Calculated properties

Crystal; Space group; Method; Calculated band gap [eV]
BiSn16Cd8Be8P31; P1; r²SCANh; 1.45